Calculated properties

Task: estimate the harmonic transition-state theory on RPBE//rev-vdW-DF2 result for the reaction chd* → cyclo[CH2CHCHCHCHCH]* + H* on Ru(0001) precovered with 2.9 tmm per nm² (1.02 nm² cell, chd: 1,3-cyclohexadiene, tmm: trimethylenemethane) (remark: may be too fast, as any rise to the separated fragments isn't counted).
Answer: log10 of the reaction probability per collision from the gas (300 °C, if the layer doesn't block it) -37.1

Q: What does RPBE on r2SCAN geometries give for the point defect $\mathrm{Be_{Ta}}$ in tetragonal titanium tantalum nitride (TiTaN$_{2}$) (I4$_{1}$/amd) (alloy with ordered site occupancies) (remark: not checked against measurements)?
A: The solution energy (against bulk Be and bulk Ta) is 0.42 eV.

Task: estimate the HSE06 result for $\mathrm{Al_{Hf}}$–$\mathrm{Lu_{Hf}}$ in monoclinic hafnium dioxide (P2$_{1}$/c) (charge -1, spin 1/2, about C1 symmetry, nucleus: Hf with 7 O at 2.03 to 2.28 Å, 3.72 Å from the atom with the most spin) (remark: this charge is never the stable one; the isotropic part lacks core polarization).
Answer: principal ¹⁷⁷Hf hyperfine value (smallest in size) -1.74 MHz, principal ¹⁷⁷Hf hyperfine value (middle in size) -4.66 MHz and principal ¹⁷⁷Hf hyperfine value (largest in size) -5.04 MHz

Task: estimate the PBEsol on r2SCAN+rVV10 geometries result for an isolated slab of 6 cation layers cleaved from bulk rutile TiO$_{2}$ (P42/mnm) along the (110) plane (2×1 supercell, non-passivated, 2 In_Ti and 1 V_O in each 38 Å² cell, dopants placed in the outermost cation layer) (remark: the same calculation in r2SCAN+rVV10 missed its lab check).
Answer: segregation energy from the film's middle (negative if favorable) -0.413 eV per In

Q: What does transition-state theory on r2SCAN+rVV10 give for the etch step F2(g) → 2 F (together on a further Si), with the surface's Si-Si and Si-H parted, and Si-H formed (the first reaction of F2 near the Si-Si dimer bond of (*Si)2(*SiH)SiF) on dimer-reconstructed Si(100)-(2×1) surface with each dimer atom capped by one H (surface unit cell of 1.18 nm²) (remark: this method missed its lab check on barriers; another bond may react more easily; the saddle may be that of another motion)?
A: The log10 of the rate of crossing the barrier in s⁻¹ (from the gas at 1 Torr, per free site, 250 °C) is 4.6 and the log10 of the rate of crossing the barrier in s⁻¹ (from the gas at 1 Torr, per free site, 600 °C) is 4.5.

Task: estimate the r2SCAN result for an O atom (bonded to 1 Ga and 3 Zn; 3.16 Å from the defect) at interstitial H (charge -1; as a hydroxyl; nearest metals Zn at 2.2 Å, Zn at 2.4 Å, Ga at 2.4 Å, Zn at 2.7 Å and Zn at 2.8 Å) in amorphous indium gallium zinc oxide with an atomic ratio of In:Ga:Zn = 1:3:6 (remark: such values missed their lab check; a learned potential made the glass; metals trap two of the electrons, and in HSE06 such forms are almost never as stable as charge +1; includes a lasting rearrangement of the glass).
Answer: quadrupole coupling C_Q of ¹⁷O 3.24 MHz and field-gradient asymmetry η 0.78

Task: estimate the DD-r2SCAN result for $\mathrm{B_{Si}}$–$\mathrm{Ge_{Si}}$ in low quartz (silicon dioxide) (spin-polarized, total moment 1 μB at charge state 0 and 0 μB at charge state -1).
Answer: mass-weighted displacement ΔQ between the charge states (0/-1) 4.62 amu^½ Å and largest displacement of an atom between the charge states (0/-1) 0.61 Å

Q: What does BEEF-vdW on rev-vdW-DF2 geometries give for an ordered monolayer of the phosphonic acid C6H7O3P (R-PO(OH)2 → RPO3H* + ½ H2, R = phenyl) on bare Ta(110) surface (remark: not checked against measurements; a small difference, which magnifies errors; at one density or more, a ring has leant over, and binds through its carbons; at one density or more, a proton has passed between the heads, so the equation gives their average form)?
A: The reaction energy per added molecule (on going from 3.72 to 4.35 per nm², negative if favourable) is 0.7 eV.

Q: What does rev-vdW-DF2 give for an ordered monolayer of the amine C8H19N (R-NH2 → RNH2*, R = octyl) on bare tetragonal SrTiO3(001), TiO2-ended (3.3 molecules per nm², 1 per cell) (remark: this kind of calculation missed its lab check; such tilts were far too large)?
A: The tilt of the tails from the surface normal is 55 degrees.

Q: What does r2SCAN + T-matrix and Boltzmann transport give for the point defect $\mathrm{Cu_{Si}}$ in 4H-carborundum (4H, hex. Si site, net charge -2, 1 unpaired spin, excl. free-carrier scattering, orientation avg.) (remark: this method missed its lab check on dopants that give free carriers; the defect's scattering is probably a little low; leaves out scattering by the defect's spin or reorientation; rough, as its electronic state depends on the k-points; sensitive to a small gap between the defect's levels)?
A: The lattice thermal conductivity at 300 K (1e17 defects/cm³) is 425 W/(m K), the lattice thermal conductivity at 300 K (1e18 defects/cm³) is 401 W/(m K), the lattice thermal conductivity at 300 K (1e19 defects/cm³) is 304 W/(m K) and the lattice thermal conductivity at 300 K (1e20 defects/cm³) is 158 W/(m K).

Q: What does r2SCAN give for the point defect $\mathrm{K_{Nb}}$ in tetragonal niobium trialuminide (NbAl$_{3}$) (I4/mmm) (chemical potentials bounded by the elemental phases or spontaneous vacancy formation, competing compounds not considered) (remark: not checked against measurements)?
A: The solution energy (Nb-rich, K from bulk K) is 5.86 eV and the solution energy (Al-rich, K from bulk K) is 3.93 eV.

Task: estimate the HSE06 on r2SCAN geometries result for an O atom (bonded to 2 Ga and 1 Zn; 3.41 Å from the defect) at interstitial H (charge +1; as a hydroxyl; nearest metals Ga at 2.3 Å, Ga at 2.6 Å, Ga at 2.7 Å, Ga at 3.1 Å and Ga at 3.3 Å) in amorphous Ga-Zn oxide (Ga:Zn = 2:1) (remark: such values missed their lab check; a learned potential made the glass; includes a lasting rearrangement of the glass).
Answer: quadrupole coupling C_Q of ¹⁷O 5.90 MHz